Calculated properties

Crystal & Space group & Case & Theory & Remark & Result \\
\hline
LuScO$_{3}$ & No. 160 & +1.5% [0001] uniaxial strain & PBEsol & - & lattice constant a 3.461 Å; unit cell dimension c 18.62 Å; density 6.909 g cm⁻³; mean nearest-neighbour distance 2.077 Å; minimum distance from O to its nearest neighbors 2.005 Å; distance from oxygen to the furthest atom in its first coordination sphere 2.295 Å \\
YInSc$_{2}$Al$_{2}$N$_{6}$ & No. 5 & - & PBE & - & lattice constant a 5.539 Å; cell length b 9.524 Å; unit cell dimension c 5.536 Å; density 5.256 g cm⁻³; mean nearest-neighbour distance 2.141 Å; cell angle beta (conventional cell) 111.0 ° \\
ZrW3Si4 & Pmm2 & - & PBEsol & - & lattice constant a 3.099 Å; cell length b 7.632 Å; unit cell dimension c 5.186 Å; density 10.22 g cm⁻³; mean nearest-neighbour distance 2.544 Å \\
Cu2BiSbS4 & P21/m & -2.4% uniaxial strain along [010] & PBE & - & lattice constant a 6.223 Å; cell length b 3.801 Å; unit cell dimension c 14.67 Å; density 5.607 g cm⁻³; mean nearest-neighbour distance 2.366 Å; minimum distance from Bi to its nearest neighbors 2.591 Å \\
TiPbCSn & No. 156 & at 2 GPa & PBEsol & - & lattice constant a 3.368 Å; unit cell dimension c 16.18 Å; density 8.059 g cm⁻³; mean nearest-neighbour distance 2.378 Å; minimum distance from Sn to its nearest neighbors 2.108 Å; distance from tin to the furthest atom in its first coordination sphere 2.122 Å \\
K$_{2}$TaNbO$_{6}$ & No. 123 & - & PBEsol & - & lattice constant a 3.986 Å; unit cell dimension c 7.973 Å; density 5.873 g cm⁻³; mean nearest-neighbour distance 2.157 Å; minimum distance from Nb to its nearest neighbors 1.992 Å; distance from niobium to the furthest atom in its first coordination sphere 1.993 Å \\
Pt$_{3}$Pd$_{3}$GeSi$_{2}$ & No. 189 & +1.2% (0001) biaxial strain & r2SCAN & - & lattice constant a 6.525 Å; unit cell dimension c 3.641 Å; density 12.78 g cm⁻³; mean nearest-neighbour distance 2.463 Å; minimum distance from Pd to its nearest neighbors 2.570 Å; distance from palladium to the furthest atom in its first coordination sphere 2.923 Å \\
Hf$_{2}$Ti$_{2}$C$_{3}$N & No. 160 & -0.8% [1-100] uniaxial strain & PBE & - & lattice constant a 3.159 Å; unit cell dimension c 30.93 Å; density 9.326 g cm⁻³; mean nearest-neighbour distance 2.205 Å; minimum distance from Ti to its nearest neighbors 2.147 Å; distance from titanium to the furthest atom in its first coordination sphere 2.254 Å \\
ZrNbO$_{4}$ & No. 115 & - & r2SCAN & - & lattice constant a 3.575 Å; unit cell dimension c 5.129 Å; density 6.285 g cm⁻³; mean nearest-neighbour distance 2.053 Å; minimum distance from Zr to its nearest neighbors 2.068 Å; distance from zirconium to the furthest atom in its first coordination sphere 2.068 Å \\
CaHg2Sb2 & I4/mmm & at 8 GPa & PBEsol & doubtful & lattice constant a 4.085 Å; unit cell dimension c 14.46 Å; density 9.423 g cm⁻³; mean nearest-neighbour distance 2.941 Å; minimum distance from Ca to its nearest neighbors 3.221 Å; distance from calcium to the furthest atom in its first coordination sphere 3.221 Å \\
In$_{6}$AlP$_{3}$Sb$_{4}$ & No. 160 & - & PBEsol & - & lattice constant a 4.378 Å; unit cell dimension c 75.25 Å; density 5.169 g cm⁻³; mean nearest-neighbour distance 2.627 Å; minimum distance from P to its nearest neighbors 2.538 Å; distance from phosphorus to the furthest atom in its first coordination sphere 2.632 Å \\
Ag$_{2}$NiSn & No. 6 & +0.75% (001) biaxial strain & PBEsol & - & lattice constant a 5.232 Å; cell length b 4.479 Å; unit cell dimension c 5.602 Å; density 9.947 g cm⁻³; mean nearest-neighbour distance 2.685 Å; minimum distance from Sn to its nearest neighbors 2.619 Å \\